First-principles data

SmCuIn [P-62m] | DFT-r2SCAN | mean interband ε″ (800–2500 nm) 32